Computed values

HfGa2BaO6 [P4/mmm, No. 123] | r²SCAN0 | theoretical bandgap 4.2 eV
Pd3Pt2Si4 [P3m1, No. 156], at 5 GPa | PBEsol+SOC | theoretical bandgap 0.0 eV
WY6O12 [R-3, No. 148], at 8 GPa | DFT-LDA | theoretical bandgap 3.0 eV
Ni3CrS6 [R-3, No. 148], on the lattice of CrMn3S6 | HSE06 hybrid DFT | theoretical bandgap 0.0 eV
BiBa4O6 [R-3c, No. 167], +2.4% biaxial strain in the (10-10) plane | HSE06 hybrid DFT | theoretical bandgap 0.0 eV
YHCl2 [P6_3/mmc, No. 194], +1% uniaxial strain along [1-100] | DD-RSH-CAM | theoretical bandgap 6.6 eV
zinc monoselenide (ZnSe), +1.2% shear strain between [110] and [001] | DD-r²SCANH | theoretical bandgap 2.6 eV [measured: unstrained ZnSe (F-43m): band gap = 2.58 eV (298 K, direct)]
Al5Ni4Ta [P4/mmm, No. 123], +1.5% biaxial strain in the (001) plane | BLYP | theoretical bandgap 0.0 eV
Ag8SF6 [R-3, No. 148] | HSE12s | theoretical bandgap 1.2 eV
CoLiN [Pmn2_1, No. 31], +4.5% biaxial strain in the (010) plane, other dimensions held | PBEsol+DMFT | theoretical bandgap 0.0 eV
In2Cu2Pd3 [R-3m, No. 166], +0.5% biaxial strain in the (0001) plane | HSEsol | theoretical bandgap 0.0 eV
C6H5FN2O2 [P2_1/c, No. 14] | MVS | theoretical bandgap 2.7 eV